formula & space group & system & method & result \\
\hline
HfNiRhIn & F4̄3m & - & HISS & mean density of states in a window of roughly ±0.2 eV centred on EF 0.478 states/eV per atom; Fermi-surface average of vF 5.826 10⁵ m/s \\
ordered In₀.₅Al₀.₂₅Ga₀.₂₅S & Cm & - & DFT-HSE06 & theoretical energy gap 1.6 eV \\
Sn2TiTe6 & C2/m & - & rVV10 & volume 32 A^3/atom \\
CuLuS₂ & R3̄m & - & CAM-B3LYP & theoretical direct band gap 5.815 eV \\
SrAuGaN & P4/nmm & - & PET-MAD-S 1.6 (machine-learned potential) & formation energy from the elements -0.6 eV atom⁻¹ \\
SnGe2Si5 & Pmm2 & - & GFN1-xTB (tight binding) & volume 24 A^3/atom \\
ZnAl₄As₄S & R3m & - & DFT-PBEsol & hole effective mass mh* harmonically averaged over directions 0.291 m_0 \\
Ba₂N₂Br & C2/c & -2.4% strain along [100], no Poisson relaxation & DFT-PBEsol & mean density of states in a window of roughly ±0.2 eV centred on EF 0.434 states/eV per atom; E_strain 2.996 meV/atom; uniaxial stress (+ tensile, − compressive) -1.749 GPa \\